compound, space group, system, method, remark, result
Mg2HgZnTe4, Cm, -, PET-OMAD-S (machine-learned potential), -, shear modulus (Hill average) 12.85 GPa; Young's modulus (Hill average) 34.65 GPa; Poisson's ratio (Hill average) 0.348; longitudinal speed of sound in a polycrystal 3.222 km/s; transverse speed of sound in a polycrystal 1.556 km/s; elastic Debye temperature 163.6 K
NaYSSe, R3m, +4.5% shear strain between [0001] and [1-100], HSE, -, calculated band gap 2.87 eV
V4Se7S, P3m1, spins alternating (0001) planes, MS-PBEl, doubtful: it includes the strain energy of another functional's geometry, energy relative to the ferromagnetic start -1.28 meV per V atom
Al3B3Sb4As2, P3m1, -, HSE, without LO-TO splitting, highest zone-center phonon frequency 614 cm⁻¹
Lu2Si2O7, Fd-3m, -, GGA-PBEsol, -, elastic constant C44 138.6 GPa; Poisson's ratio (Hill average) 0.247; longitudinal speed of sound in a polycrystal 7.389 km/s; transverse speed of sound in a polycrystal 4.282 km/s; elastic Debye temperature 661.0 K
SnPb2SSe2, P-3m1, -, HSE, -, calculated band gap 0.44 eV
AgRbC2, P4/mmm, -, r²SCAN, -, bulk modulus 29 GPa
RbIF, I4/mmm, -, HSE, -, volume 31.3 Å³ per atom